Computed values

1. BaAgP (space group P6<sub>3</sub>/mmc), (10-13) slab: r2SCAN+rVV10 surface energy 0.9 J/m2
2. Nb12Sn3Bi (space group Fm-3), spin-orbit: if heavy: Eliashberg theory (on r2SCAN's linear response, with PBEsol's spin-orbit correction) superconducting temperature by isotropic Eliashberg theory in r2SCAN, with any correction for spin-orbit coupling 23.0 K, superconducting temperature by anisotropic Eliashberg theory in r2SCAN, with any correction for spin-orbit coupling 23.0 K, electron-phonon coupling λ 1.77, logarithmic mean energy of the phonons that couple in r2SCAN, with any correction for spin-orbit coupling 14.3 meV, Sommerfeld coefficient γ in r2SCAN, with any correction for spin-orbit coupling 166.84 mJ/(mol K²), London penetration depth without defects in r2SCAN, with any correction for spin-orbit coupling 116 nm